DFT results

With r2SCAN, we obtain for the 193Ir Mössbauer spectrum of tetragonal Sr2RhIr3Ga4 (space group P-4m2) a mean isomer shift against Ir metal of 0.72 mm/s.
With r2SCAN, we obtain for the 193Ir Mössbauer spectrum of cubic Sc4Ir7Si6 (space group Im-3m) a mean isomer shift against Ir metal of 0.20 mm/s.
Calculations on the 193Ir Mössbauer spectrum of Ti6Ir5Zn (space group C2/m) with r2SCAN yield a mean isomer shift against Ir metal of 1.47 mm/s.
With r2SCAN, we obtain for the 193Ir Mössbauer spectrum of tetragonal NiIrPt (space group P4mm) a mean isomer shift against Ir metal of 0.12 mm/s.
Calculations on the 193Ir Mössbauer spectrum of Y2Ir3Ge5 (space group Cmc21) with r2SCAN yield a mean isomer shift against Ir metal of 0.21 mm/s.
With r2SCAN, we obtain for the 193Ir Mössbauer spectrum of hexagonal ScIr4B (space group P6/mmm) a mean isomer shift against Ir metal of 0.44 mm/s.
Calculations on the 193Ir Mössbauer spectrum of orthorhombic Cr6NiIr5 (space group Immm) with r2SCAN yield a mean isomer shift against Ir metal of 1.23 mm/s.
With r2SCAN, we obtain for the 193Ir Mössbauer spectrum of Ta2RhIrSn2 (space group Pm) a mean isomer shift against Ir metal of 1.20 mm/s.
Calculations on the 193Ir Mössbauer spectrum of La5MgIr3O16 (space group P-1) with r2SCAN yield a mean isomer shift against Ir metal of 0.06 mm/s.
With r2SCAN, we obtain for the 193Ir Mössbauer spectrum of tetragonal Ir5In7 (space group I4mm) a mean isomer shift against Ir metal of -0.58 mm/s.
Calculations on the 193Ir Mössbauer spectrum of hexagonal YbIrSn (space group P-62m) with r2SCAN yield a mean isomer shift against Ir metal of 0.82 mm/s.
With r2SCAN, we obtain for the 193Ir Mössbauer spectrum of tetragonal Ca2MgIr4Sn3 (space group P-4m2) a mean isomer shift against Ir metal of -0.04 mm/s.
Calculations on the 193Ir Mössbauer spectrum of tetragonal MgTi2Ir3 (space group P4/mmm) with r2SCAN yield a mean isomer shift against Ir metal of 1.00 mm/s.
Calculations on the 193Ir Mössbauer spectrum of La2MnIr4Si3 (space group P-4m2) with r2SCAN yield a mean isomer shift against Ir metal of 0.73 mm/s.
With r2SCAN, we obtain for the 193Ir Mössbauer spectrum of orthorhombic iridium diselenide (space group Pnma) a mean isomer shift against Ir metal of -0.63 mm/s.
Calculations on the 193Ir Mössbauer spectrum of orthorhombic ZrIr5 (space group Cmmm) with r2SCAN yield a mean isomer shift against Ir metal of 0.34 mm/s.
Calculations on the 193Ir Mössbauer spectrum of tetragonal Ca2NiIr3Ga4 (space group P-4m2) with r2SCAN yield a mean isomer shift against Ir metal of 0.87 mm/s.
With r2SCAN, we obtain for the 193Ir Mössbauer spectrum of tetragonal MgTi2Ir2CuAl2 (space group P-4m2) a mean isomer shift against Ir metal of 1.23 mm/s.
With r2SCAN, we obtain for the 193Ir Mössbauer spectrum of Ir5Pd (space group Cmmm) a mean isomer shift against Ir metal of 0.05 mm/s.
With r2SCAN, we obtain for the 193Ir Mössbauer spectrum of orthorhombic Ac2Ir5B4 (space group Fmmm) a mean isomer shift against Ir metal of 0.18 mm/s.
With r2SCAN, we obtain for the 193Ir Mössbauer spectrum of Ti2Ir3Ga2 (space group R-3m) a mean isomer shift against Ir metal of 0.64 mm/s.
Calculations on the 193Ir Mössbauer spectrum of monoclinic Co2Rh4Ir3 (space group C2/m) with r2SCAN yield a mean isomer shift against Ir metal of 0.70 mm/s.
With r2SCAN, we obtain for the 193Ir Mössbauer spectrum of monoclinic Ca2Ir2Zn3Ga (space group Cm) a mean isomer shift against Ir metal of 0.86 mm/s.
With r2SCAN, we obtain for the 193Ir Mössbauer spectrum of orthorhombic La3Ir3Ga2 (space group Cmcm) a mean isomer shift against Ir metal of 1.51 mm/s.
With r2SCAN, we obtain for the 193Ir Mössbauer spectrum of tetragonal Y2MgIr3Ga4 (space group P-4m2) a mean isomer shift against Ir metal of 0.86 mm/s.
With r2SCAN, we obtain for the 193Ir Mössbauer spectrum of orthorhombic CoIr3 (space group Imm2) a mean isomer shift against Ir metal of 0.33 mm/s.
Calculations on the 193Ir Mössbauer spectrum of monoclinic Nb3V5Ir4B8 (space group Pm) with r2SCAN yield a mean isomer shift against Ir metal of 0.88 mm/s.
With r2SCAN, we obtain for the 193Ir Mössbauer spectrum of BaIr2Al2 (space group P4/nmm) a mean isomer shift against Ir metal of 1.06 mm/s.
Calculations on the 193Ir Mössbauer spectrum of monoclinic FeRh2Ir8 (space group C2/m) with r2SCAN yield a mean isomer shift against Ir metal of 0.29 mm/s.
Calculations on the 193Ir Mössbauer spectrum of tetragonal RuIr3 (space group I4/mmm) with r2SCAN yield a mean isomer shift against Ir metal of 0.41 mm/s.
With r2SCAN, we obtain for the 193Ir Mössbauer spectrum of hexagonal YZrIr (space group P-62m) a mean isomer shift against Ir metal of 2.25 mm/s.
With r2SCAN, we obtain for the 193Ir Mössbauer spectrum of hexagonal Mg4Ir2AlSi (space group P-6m2) a mean isomer shift against Ir metal of 0.82 mm/s.